Computed values

| formula | symmetry | theory | result |
|---|---|---|---|
| rhombohedral Mn2CrSbO6 | R3, rhombohedral | r²SCAN | net magnetization 0.00 μB per atom |
| monoclinic Rb2CuBeBr6 | P21/m, monoclinic | r²SCAN+rVV10 | volumetric mass density 3.91 g/cm^3; energy relative to the most stable decomposition products 28 meV atom⁻¹; cohesive energy Ec 3.14 eV/atom |
| monoclinic MnHg2Tl2 | C2/m, monoclinic | r²SCAN | calculated band gap Eg 0.00 eV |
| tetragonal Cs4MoO5 | I-4, tetragonal | HSE06 | calculated direct band gap 2.99 eV |
| orthorhombic Cs5AuSe2 | Imm2, orthorhombic | HSE06 | net magnetization 0.00 μB per atom |
| cubic BeB2 | F-43m, cubic | r²SCAN+rVV10 | calculated direct band gap 1.30 eV |
| Cs2MnCl6 | Fm-3m | PBE | net magnetization 0.00 μB per atom |
| hexagonal CsRh3Pb5 | P6/mmm, hexagonal | r²SCAN | formation enthalpy -0.20 eV/atom |
| orthorhombic Zr2BrCl3 | Pnma, orthorhombic | DD-r²SCANH with spin-orbit coupling | calculated band gap Eg 0.86 eV |
| tetragonal CaAg2Zn2 | I4/mmm, tetragonal | r²SCAN | average volume per atom 20.1 A^3/atom |
| hexagonal LiZnSb | P63mc | r²SCAN+rVV10 | average volume per atom 19.9 A^3/atom |
| CsTaF6 | P42/mcm | HSE06 | calculated direct band gap 8.70 eV |
| monoclinic Y2Mn4O7 | C2/m, monoclinic | r²SCAN+U | volumetric mass density 5.11 g/cm^3; energy relative to the most stable decomposition products 77 meV atom⁻¹ |
| Li2PdI6 | P-31m | r²SCAN+rVV10 | calculated direct band gap 0.88 eV |
| orthorhombic Mn2CoSn2 | Ibam, orthorhombic | r²SCAN | maximum on-site magnetic moment 3.81 Bohr magnetons; μ_0M_s 0.00 T; magnitude of the spin polarisation of the Fermi-level density of states 0.0 %; energy gain of the FM state over the most stable alternative spin configuration -61.9 meV per magnetic atom |
| RbCd2Bi2 | P-3m1 | LDA | net magnetization 0.00 μB per atom |